[DFT-r2SCAN] orthorhombic Ag₅SrSe₄ in No. 71, (100) face, film 6.3 angstroms in thickness: average nearest-neighbor distance = 2.627 angstrom, height difference between the highest and lowest nuclei in the film = 4.779 angstrom, shortest interatomic distance = 2.529 angstrom
[TASK] trigonal GaSiO₃ in No. 162, (112̄0) face, film 4.7 angstroms in thickness (remark: doubtful: the cells may differ in a second way, such as a distortion that only some of them made, so their differences needn't come from the stated change): electron affinity (EA) = 2.37 eV
[DFT-r2SCAN] CaBi2SnO6 in R3, Sb substituting for Sn, 1 in 4: lattice parameter a = 5.901 angstrom, length of lattice vector c = 14.71 angstrom, mean dopant-site bond length (CN = 6) = 2.008 angstrom, volume change per atom = -0.291 %
[DFT (LDA)] Ba2TiMnSe6 in P-3m1, (10-10) surface, 18.0 Å film (remark: not the ground state): N(E) within ~0.2 eV of EF = 0.334 states/eV per atom, spin polarization near EF = -3.05 %, largest atomic spin magnetic moment = 2.716 Bohr magnetons
[PET-OMat-S (machine-learned potential)] trigonal Sn₃In₃Au₃Pd in No. 156, neutral missing Sn atom (v_Sn) (4-fold site), 30-atom supercell, referenced to the pure elements: energy of formation = 1.00 eV
[DFT-PBEsol] In5PAsSb3 in Imm2, (010) surface, 4.5 Å film: theoretical minimum vertical band gap = 0.753 eV
[MVS] epsilon-TiO: N(E) within ~0.4 eV of EF = 0.161 states/eV per atom
[PET-OMAD-S+D3(BJ) (machine-learned potential)] ZrS2Br2 in P-1: modulus of rigidity (Hill average) = 16.87 GPa, modulus of elasticity (Hill average) = 42.12 GPa, Poisson's ratio νH in the Hill approximation = 0.248
[PET-MAD-S 1.6 (machine-learned potential)] cubic W₄SrO₁₂ in No. 229, neutral C interstitial defect (Cᵢ), 34-atom supercell, referenced to the pure elements (remark: doubtful: the cell's symmetry or starting geometry may have kept it from a lower structure): energy of formation = 8.95 eV
[AM05] monoclinic ZnN₆ in No. 5, Tl replacing Zn (Tl_Zn), site fraction 1/4 (remark: doubtful: it includes the strain energy of another functional's geometry): energy of substitution = 2.07 eV
[DFT-r2SCAN] tetragonal AgLaMgCa in No. 99, (110) face, film 5.3 angstroms in thickness: average nearest-neighbor distance = 3.100 angstrom, height difference between the highest and lowest nuclei in the film = 2.983 angstrom, shortest interatomic distance = 3.046 angstrom
[DFT-r2SCAN] MoWFe6Si4 in I4/mmm: mass density = 9.107 g/cm³, average nearest-neighbor distance = 2.382 angstrom, lattice parameter a = 3.844 angstrom, length of lattice vector c = 17.95 angstrom, average nearest-neighbor distance around W (CN = 12) = 2.656 angstrom, average nearest-neighbor distance around Mo (CN = 12) = 2.656 angstrom